{"formula": "FeGa6Ge2", "sg": "P-62m", "xc": "PBEsol+DMFT", "largest lasting magnetic moment of any d shell in the paramagnetic regime [μB]": 0.368, "maximum equal-time d-shell moment [μB]": 1.721, "effective mass enhancement": 1.238}
{"formula": "FeAl", "sg": "Pm-3m", "case": "+1% uniaxial strain along [110]", "xc": "PBEsol+DMFT", "largest lasting magnetic moment of any d shell in the paramagnetic regime [μB]": 0.601, "maximum equal-time d-shell moment [μB]": 1.733, "effective mass enhancement": 1.772}
{"formula": "Ta2Mn3Al", "sg": "Cmmm", "case": "-2.4% (001) biaxial strain", "xc": "PBEsol+DMFT", "largest lasting magnetic moment of any d shell in the paramagnetic regime [μB]": 0.566, "maximum equal-time d-shell moment [μB]": 1.904, "effective mass enhancement": 1.569}
{"formula": "CoGeO3", "sg": "Cmcm", "case": "at the lattice parameters of MnGeO3", "xc": "PBEsol+DMFT", "largest lasting magnetic moment of any d shell in the paramagnetic regime [μB]": 2.914, "maximum equal-time d-shell moment [μB]": 2.930}
{"formula": "MnPt2Ni3", "sg": "Pmmm", "xc": "PBEsol+DMFT", "largest lasting magnetic moment of any d shell in the paramagnetic regime [μB]": 3.475, "maximum equal-time d-shell moment [μB]": 3.656}
{"formula": "2H-CuAlO2", "sg": "P63/mmc", "case": "[1-100], [0001] shear strain component = +6.75%", "xc": "PBEsol+DMFT", "largest lasting magnetic moment of any d shell in the paramagnetic regime [μB]": 0.005, "maximum equal-time d-shell moment [μB]": 0.360}
{"formula": "RuFeCoGa", "sg": "P-42m", "xc": "PBEsol+DMFT", "largest lasting magnetic moment of any d shell in the paramagnetic regime [μB]": 2.574, "maximum equal-time d-shell moment [μB]": 2.796}
{"formula": "V3ZnN2", "sg": "P63/mmc", "case": "at the lattice parameters of Ti3ZnN2", "xc": "PBEsol+DMFT", "largest lasting magnetic moment of any d shell in the paramagnetic regime [μB]": 0.610, "maximum equal-time d-shell moment [μB]": 1.964, "effective mass enhancement": 1.653}
{"formula": "NiCuO6", "sg": "R-3", "case": "on the lattice of NiCuF6", "xc": "PBEsol+DMFT", "largest lasting magnetic moment of any d shell in the paramagnetic regime [μB]": 0.011, "maximum equal-time d-shell moment [μB]": 1.302, "effective mass enhancement": 1.009}
{"formula": "Ir2Co3PtAl2", "sg": "Pmmm", "case": "+0.5% (001) biaxial strain", "xc": "PBEsol+DMFT", "largest lasting magnetic moment of any d shell in the paramagnetic regime [μB]": 0.754, "maximum equal-time d-shell moment [μB]": 1.610, "effective mass enhancement": 1.820}
{"formula": "Na2CuSnCl6", "sg": "R3", "case": "pressure: 0.5 GPa", "xc": "PBEsol+DMFT", "largest lasting magnetic moment of any d shell in the paramagnetic regime [μB]": 0.004, "maximum equal-time d-shell moment [μB]": 0.201, "effective mass enhancement": 1.000}
{"formula": "Ir7Ni2", "sg": "P-31m", "case": "at the lattice parameters of Co7Ni2", "xc": "PBEsol+DMFT", "largest lasting magnetic moment of any d shell in the paramagnetic regime [μB]": 0.078, "maximum equal-time d-shell moment [μB]": 1.024, "effective mass enhancement": 1.090}
{"formula": "LuCu6N8", "sg": "Fm-3m", "case": "on the lattice of LuCu6O8", "xc": "PBEsol+DMFT", "largest lasting magnetic moment of any d shell in the paramagnetic regime [μB]": 0.027, "maximum equal-time d-shell moment [μB]": 0.639, "effective mass enhancement": 1.013}
{"formula": "Ru2CuAl4", "sg": "R-3m", "xc": "PBEsol+DMFT", "largest lasting magnetic moment of any d shell in the paramagnetic regime [μB]": 0.037, "maximum equal-time d-shell moment [μB]": 1.363, "effective mass enhancement": 1.075}
{"formula": "TaPdCuIn", "sg": "F-43m", "xc": "PBEsol+DMFT", "largest lasting magnetic moment of any d shell in the paramagnetic regime [μB]": 0.011, "maximum equal-time d-shell moment [μB]": 0.787, "effective mass enhancement": 1.007}
{"formula": "Pb2FeNbO6", "sg": "Fm-3m", "case": "on the lattice of Pb2AlNbO6", "xc": "PBEsol+DMFT", "largest lasting magnetic moment of any d shell in the paramagnetic regime [μB]": 4.595, "maximum equal-time d-shell moment [μB]": 4.633}
{"formula": "MnNi5Cu2", "sg": "I4/mmm", "case": "pressure: 12 GPa", "xc": "PBEsol+DMFT", "largest lasting magnetic moment of any d shell in the paramagnetic regime [μB]": 3.062, "maximum equal-time d-shell moment [μB]": 3.333}
{"formula": "TaRh2", "sg": "Cmmm", "xc": "PBEsol+DMFT", "largest lasting magnetic moment of any d shell in the paramagnetic regime [μB]": 0.050, "maximum equal-time d-shell moment [μB]": 1.256, "effective mass enhancement": 1.088}
{"formula": "Fe3Ir2PdNi6", "sg": "Pmm2", "xc": "PBEsol+DMFT", "largest lasting magnetic moment of any d shell in the paramagnetic regime [μB]": 2.619, "maximum equal-time d-shell moment [μB]": 2.809}
{"formula": "Rh4Fe", "sg": "R-3m", "xc": "PBEsol+DMFT", "largest lasting magnetic moment of any d shell in the paramagnetic regime [μB]": 2.222, "maximum equal-time d-shell moment [μB]": 2.651}
{"formula": "V3CrN4", "sg": "R-3m", "xc": "PBEsol+DMFT", "largest lasting magnetic moment of any d shell in the paramagnetic regime [μB]": 2.182, "maximum equal-time d-shell moment [μB]": 2.626}
{"formula": "Tl2RhF6", "sg": "Fm-3m", "case": "-3% uniaxial strain parallel to [110]", "xc": "PBEsol+DMFT", "largest lasting magnetic moment of any d shell in the paramagnetic regime [μB]": 0.056, "maximum equal-time d-shell moment [μB]": 0.945, "effective mass enhancement": 1.008}
{"formula": "VPt", "sg": "P4/mmm", "xc": "PBEsol+DMFT", "largest lasting magnetic moment of any d shell in the paramagnetic regime [μB]": 0.320, "maximum equal-time d-shell moment [μB]": 1.929, "effective mass enhancement": 1.377}
{"formula": "CrVO4", "sg": "C2/m", "case": "at the lattice parameters of NiVO4", "xc": "PBEsol+DMFT", "largest lasting magnetic moment of any d shell in the paramagnetic regime [μB]": 2.807, "maximum equal-time d-shell moment [μB]": 2.990}
{"formula": "NiPt", "sg": "P2/m", "xc": "PBEsol+DMFT", "largest lasting magnetic moment of any d shell in the paramagnetic regime [μB]": 0.383, "maximum equal-time d-shell moment [μB]": 1.063, "effective mass enhancement": 1.721}
{"formula": "Ta2NiAs", "sg": "P21/m", "xc": "PBEsol+DMFT", "largest lasting magnetic moment of any d shell in the paramagnetic regime [μB]": 0.057, "maximum equal-time d-shell moment [μB]": 1.029, "effective mass enhancement": 1.093}
{"formula": "Ti2NbCo3", "sg": "Amm2", "case": "pressure: 10 GPa", "xc": "PBEsol+DMFT", "largest lasting magnetic moment of any d shell in the paramagnetic regime [μB]": 0.399, "maximum equal-time d-shell moment [μB]": 1.744, "effective mass enhancement": 1.534}
{"formula": "CoAu2Ga2", "sg": "P3m1", "xc": "PBEsol+DMFT", "largest lasting magnetic moment of any d shell in the paramagnetic regime [μB]": 0.439, "maximum equal-time d-shell moment [μB]": 1.446, "effective mass enhancement": 1.503}
{"formula": "Li4FeAs2", "sg": "Immm", "xc": "PBEsol+DMFT", "largest lasting magnetic moment of any d shell in the paramagnetic regime [μB]": 3.913, "maximum equal-time d-shell moment [μB]": 3.962}
{"formula": "Nb2Ru", "sg": "I4/mmm", "xc": "PBEsol+DMFT", "largest lasting magnetic moment of any d shell in the paramagnetic regime [μB]": 0.142, "maximum equal-time d-shell moment [μB]": 1.728, "effective mass enhancement": 1.151}
{"formula": "NiAs-type VS", "sg": "P63/mmc", "case": "pressure: 5 GPa", "xc": "PBEsol+DMFT", "largest lasting magnetic moment of any d shell in the paramagnetic regime [μB]": 0.387, "maximum equal-time d-shell moment [μB]": 1.929, "effective mass enhancement": 1.448}
{"formula": "LaPtPd2Ga2", "sg": "Cmmm", "case": "-1.2% biaxial strain in the (010) plane", "xc": "PBEsol+DMFT", "largest lasting magnetic moment of any d shell in the paramagnetic regime [μB]": 0.017, "maximum equal-time d-shell moment [μB]": 0.742, "effective mass enhancement": 1.010}